DFT results

MeOH adsorbed on bare hexagonal La2O3(0001), coverage 0.83 per nm², intact
functional: r2SCAN+rVV10
remark: at best metastable, as a reacted form is lower in r2SCAN+rVV10
length of the shortest adsorbate-to-surface O-La bond: 2.64 Å
length of the shortest adsorbate-to-surface H-La bond: 2.60 Å
shortest O-H···O hydrogen bond length, from the adsorbate's H to the acceptor: 1.66 Å
largest-magnitude change in O-H bond length on adsorption (signed): 0.040 Å
largest-magnitude change in C-H bond length on adsorption (signed): 0.003 Å
largest-magnitude change in C-O bond length on adsorption (signed): 0.001 Å